Simulation summary

Formula, Space group, Case, Method, Remark, Surface energy [J/m²]
monoclinic Cu8Al3(100), #12, film 11.9 angstroms in thickness, DFT-r2SCAN, -, 1.93
monoclinic RuPSe(010), #14, film 11.8 angstroms in thickness, MS1, doubtful: it includes the strain energy of another functional's geometry, 1.23
monoclinic SrMoO4(001), #14, film 7.0 angstroms in thickness, PET-OMAD-S (machine-learned potential), -, 0.30
orthorhombic BaCoSi2(100), #59, film 7.7 angstroms in thickness, DFT-HSE06, doubtful: it includes the strain energy of another functional's geometry, 1.06
IrCoPtAl, P4mm, "(110) surface, 7.8 Å film", DFT-r2SCAN, -, 2.11
trigonal In2Se(10-10), #164, film 10.5 angstroms in thickness, DFT-r2SCAN, -, 0.23
Ga2AsBi, I-42d, "(110) surface, 19.1 Å film", DFT-PBEsol, -, 0.54
hexagonal Sc3Pd2In3(10-10), #189, film 19.2 angstroms in thickness, HISS, doubtful: it includes the strain energy of another functional's geometry, 1.58
orthorhombic Gd2Te3(001), #62, film 11.6 angstroms in thickness, DFT-HSE06, doubtful: it includes the strain energy of another functional's geometry, 0.68
trigonal PtAu2(11-20), #164, film 7.1 angstroms in thickness, DFT-PBEsol, -, 1.60
rhombohedral Ti2PdN(11-20), #166, film 7.3 angstroms in thickness, HISS, doubtful: it includes the strain energy of another functional's geometry, 2.16
tetragonal Co5Pt4(110), #139, film 11.1 angstroms in thickness, MEAM (force field), -, 2.35
CeSb, Fm-3m, "(001) surface, 12.5 Å film", DFT-PBEsol, -, 0.68
Zr2TiGa2, P4/mbm, "(101) surface, 9.9 Å film", DFT-PBEsol, -, 2.12
hexagonal C40 TiSi2(11-20), -, film 8.6 angstroms in thickness, PET-OMat-S (machine-learned potential), -, 1.72
VWMoGe6, Fmm2, "(100) surface, 9.3 Å film", MS0, doubtful: it includes the strain energy of another functional's geometry, 1.87
orthorhombic SrInP(100), #62, film 7.4 angstroms in thickness, DFT-r2SCAN, -, 0.82
tetragonal Rh5Cu(101), #123, film 10.4 angstroms in thickness, rev-vdW-DF2, doubtful: it includes the strain energy of another functional's geometry, 2.60
orthorhombic BaNCOI(001), #62, film 17.7 angstroms in thickness, DFT-HSE06, -, 0.28
Li2BaAs2, I4/mmm, "(100) surface, 6.7 Å film", TM, doubtful: it includes the strain energy of another functional's geometry, 1.01
tetragonal RaMnSbF(101), #129, film 8.2 angstroms in thickness, HSE03, not the ground state; doubtful: it includes the strain energy of another functional's geometry, 0.66
tetragonal Y4IrAg3(110), #123, film 4.9 angstroms in thickness, r²SCAN+rVV10, -, 1.19
TiCo2NiSi2, Pmn21, "(100) surface, 7.2 Å film", DFT (LDA), doubtful: it includes the strain energy of another functional's geometry, 2.63
orthorhombic PdAg2(001), #62, film 13.6 angstroms in thickness, DFT-r2SCAN, -, 1.15